Simulation summary

We ran r2SCAN+D4 on CH8N4O4S in P-1 and found that its computed smallest direct gap is 5.894 eV.
When Ag5Al2 in I4/mmm is calculated with DFT-HSE06, the lowest optical phonon at the zone centre (negative if imaginary) is 61.28 cm⁻¹.